We ran DFT-PBEsol on Mg3CrN4 (Pmn21, No. 31) and found that its heat of formation is -0.79 eV per atom.
We ran DFT-r2SCAN on substitutional O on the F site (site 2 of 5) in BaAgF5 (P-1, No. 2) (1 out of 20) (remark: doubtful: the result may have an error that comes from the set-up or the analysis) and found that its computed widest gap in the density of states around EF is 1.248 eV.
When Zr6MoRh (I4/mmm, No. 139) is calculated with BEEF-vdW (remark: doubtful: it includes the strain energy of another functional's geometry), the heat of formation is -0.21 eV per atom.
When a neutral Al-on-Ti antisite in Ti6Ir7Al16 (Fm-3m, No. 225) (29-atom host supercell, chemical potentials taken from the elemental phases) is calculated with DFT-r2SCAN, the formation energy E_f is -0.26 eV.
We ran DFT (LDA) on CuSn2GaO4 (C2/m) (remark: doubtful: it includes the strain energy of another functional's geometry) and found that its heat of formation is -1.52 eV per atom.
When substitutional Ge on the B site (site 1 of 2) in GaB4P5 (Imm2, No. 44) (1 out of 12) is calculated with rMS-RPBEl (remark: doubtful: it includes the strain energy of another functional's geometry), the energy of substitution is 2.17 eV.
When the dihafnium nitride(001) surface (Pnnm, No. 58) (film 6.4 angstroms in thickness) is calculated with LDA+SOC (remark: doubtful: it includes the strain energy of another functional's geometry), the E_surf is 2.72 J m⁻².
We ran MACE-MPA-0 (machine-learned potential) on a neutral Mg vacancy defect (11-fold site) in Mg5RhAg (P4/mmm, No. 123) (28-atom host supercell, chemical potentials taken from the elemental phases) and found that its formation energy E_f is 0.61 eV.
We ran DFT-PBEsol on a neutral O vacancy defect (next to 1 Fe and 2 Ir) in FeIrO4 (I41md, No. 109) (24-atom supercell) and found that its DOS near EF (about ±0.4 eV) is 0.575 states/eV per atom, its spin polarisation of the electronic states near the Fermi level is 1.97 %, its net magnetic moment of the simulation cell (spin only) is 0.286 Bohr magnetons and its maximum local spin moment is 1.537 Bohr magnetons.
We ran BEEF-vdW on substitutional Al on the Pt site (site 3 of 3) in La4Pt3Cu (Pmm2, No. 25) (1 out of 12) and found that its DOS near EF (about ±0.4 eV) is 0.848 states/eV per atom.
We ran DFT-r2SCAN on substitutional Pt on the In site in alpha-copper indium diselenide (1 out of 8) and found that its cell length a is 5.812 Å, its lattice parameter c is 11.42 Å, its average nearest-neighbor distance at the 4-coordinate dopant site is 2.468 Å and its volumetric strain based on volume per atom is -1.843 %.
When the IrAg2Zn8(001) surface (Immm, No. 71) (film 17.0 angstroms in thickness) is calculated with SevenNet-0 (machine-learned potential), the E_surf is 0.81 J m⁻².